Computed values

formula	symmetry	method	mean free path of conduction electrons at 300 K with the r2SCAN meta-GGA [nm]
V<sub>2</sub>Mo	P-3m1, #164	phonons alone in r2SCAN, at 300 K	4.3